Calculated properties

compound, space group, method, net spin moment (with spin-orbit coupling) [μB per formula unit]
Ba₆RhTe₂I₃, "C2/m, no. 12", r²SCAN+rVV10, 1.20
Ta₂Ni₃Ru₃, "Pmmm, no. 47", DFT-r2SCAN, 0.27
Ba₅AgAu, "P2₁/m, no. 11", DFT-r2SCAN, 0.35
RaLaCo₂O₅, "C2/m, no. 12", r²SCAN+U, 1.00